{"formula": "HfLa2Pd9", "sg": "P4/mmm", "xc": "DFT-r2SCAN", "Fermi-level DOS projected onto La 5d orbitals (per eV per La atom)": 0.32, "Fermi-level DOS projected onto La 4f orbitals (per eV per La atom)": 0.035, "Fermi-level DOS projected onto Hf 5d orbitals (per eV per Hf atom)": 0.35, "Fermi-level DOS projected onto Pd 4d orbitals (per eV per Pd atom)": 0.043}
{"formula": "Ge6Os7Sc4", "sg": "Im-3m", "xc": "DFT-r2SCAN", "Fermi-level DOS projected onto Sc 3d orbitals (per eV per Sc atom)": 0.48, "Fermi-level DOS projected onto Os 5d orbitals (per eV per Os atom)": 1.32, "Fermi-level DOS projected onto Ge 4s orbitals (per eV per Ge atom)": 0.019, "Fermi-level DOS projected onto Ge 4p orbitals (per eV per Ge atom)": 0.39}
{"formula": "CoFe", "sg": "Cmmm", "xc": "DFT-r2SCAN", "Fermi-level DOS projected onto Fe 3d orbitals (per eV per Fe atom)": 0.37, "Fermi-level DOS projected onto Co 3d orbitals (per eV per Co atom)": 0.41}
{"formula": "MgSc6Te8", "sg": "Fm-3m", "xc": "r2SCAN+rVV10", "Fermi-level DOS projected onto Sc 3d orbitals (per eV per Sc atom)": 0.86, "Fermi-level DOS projected onto Te 5s orbitals (per eV per Te atom)": 0.004, "Fermi-level DOS projected onto Te 5p orbitals (per eV per Te atom)": 0.050}
{"formula": "MoNiP", "sg": "P-62m", "xc": "DFT-r2SCAN", "Fermi-level DOS projected onto Mo 4d orbitals (per eV per Mo atom)": 1.38, "Fermi-level DOS projected onto Ni 3d orbitals (per eV per Ni atom)": 0.68, "Fermi-level DOS projected onto P 3p orbitals (per eV per P atom)": 0.16}
{"formula": "AsC2SbTi4", "sg": "P-6m2", "xc": "DFT-r2SCAN", "Fermi-level DOS projected onto Ti 3d orbitals (per eV per Ti atom)": 0.81, "Fermi-level DOS projected onto C 2p orbitals (per eV per C atom)": 0.089, "Fermi-level DOS projected onto Sb 5s orbitals (per eV per Sb atom)": 0.046, "Fermi-level DOS projected onto Sb 5p orbitals (per eV per Sb atom)": 0.50, "Fermi-level DOS projected onto As 4s orbitals (per eV per As atom)": 0.013, "Fermi-level DOS projected onto As 4p orbitals (per eV per As atom)": 0.26}
{"formula": "HfP2Rh2", "sg": "P-3m1", "xc": "DFT-r2SCAN", "Fermi-level DOS projected onto Hf 5d orbitals (per eV per Hf atom)": 0.43, "Fermi-level DOS projected onto Rh 4d orbitals (per eV per Rh atom)": 0.46, "Fermi-level DOS projected onto P 3p orbitals (per eV per P atom)": 0.22}
{"formula": "FeRh2Sn", "sg": "I4/mmm", "xc": "DFT-r2SCAN", "Fermi-level DOS projected onto Rh 4d orbitals (per eV per Rh atom)": 0.23, "Fermi-level DOS projected onto Fe 3d orbitals (per eV per Fe atom)": 0.30, "Fermi-level DOS projected onto Sn 5s orbitals (per eV per Sn atom)": 0.022, "Fermi-level DOS projected onto Sn 5p orbitals (per eV per Sn atom)": 0.16}
{"formula": "Ga3IrSc4", "sg": "Pmm2", "xc": "DFT-r2SCAN", "Fermi-level DOS projected onto Sc 3d orbitals (per eV per Sc atom)": 0.77, "Fermi-level DOS projected onto Ir 5d orbitals (per eV per Ir atom)": 0.44, "Fermi-level DOS projected onto Ga 4s orbitals (per eV per Ga atom)": 0.020, "Fermi-level DOS projected onto Ga 4p orbitals (per eV per Ga atom)": 0.34}
{"formula": "CaLa3N4", "sg": "Pm-3m", "xc": "DFT-r2SCAN", "Fermi-level DOS projected onto Ca 3d orbitals (per eV per Ca atom)": 0.12, "Fermi-level DOS projected onto La 5d orbitals (per eV per La atom)": 0.14, "Fermi-level DOS projected onto La 4f orbitals (per eV per La atom)": 0.058, "Fermi-level DOS projected onto N 2p orbitals (per eV per N atom)": 0.74}
{"formula": "Pd9Sc2Ta", "sg": "P4/mmm", "xc": "DFT-r2SCAN", "Fermi-level DOS projected onto Sc 3d orbitals (per eV per Sc atom)": 0.15, "Fermi-level DOS projected onto Ta 5d orbitals (per eV per Ta atom)": 0.29, "Fermi-level DOS projected onto Pd 4d orbitals (per eV per Pd atom)": 0.049}
{"formula": "Cu3GeSc3Si2", "sg": "P-62m", "xc": "DFT-r2SCAN", "Fermi-level DOS projected onto Sc 3d orbitals (per eV per Sc atom)": 0.32, "Fermi-level DOS projected onto Cu 3d orbitals (per eV per Cu atom)": 0.042, "Fermi-level DOS projected onto Ge 4s orbitals (per eV per Ge atom)": 0.003, "Fermi-level DOS projected onto Ge 4p orbitals (per eV per Ge atom)": 0.14, "Fermi-level DOS projected onto Si 3p orbitals (per eV per Si atom)": 0.071}